Computed values

formula  symmetry  functional  remark  result
Zn2Mg2Na4Sb3As  Fmm2, orthorhombic  HSE06  doubtful: the cell and its end members may not have kept one structure  Na2MgZnAs2–Na2MgZnSb2 mixing energy (P-4m2 endmembers as reference) 1.576 meV atom⁻¹
TiAu2F6  P-31m, trigonal  HSE06  doubtful: it relaxed to a cell whose proportions differ from the given one's by over 8%  calculated E_gap 2.32 eV
CaBi2S4  R-3m  SevenNet-l3i5+D3(BJ) (machine-learned potential)  -  atomic volume 24.4 Å^3/atom
SnCaBa  P4/nmm, tetragonal  PET-OMat-S (machine-learned potential)  -  elastic stiffness coefficient c44 13.13 GPa; Hill-averaged Poisson ratio 0.244; longitudinal sound speed in the polycrystalline material 3.233 km/s; isotropic aggregate VS 1.882 km/s; ΘD (elastic) 182.7 K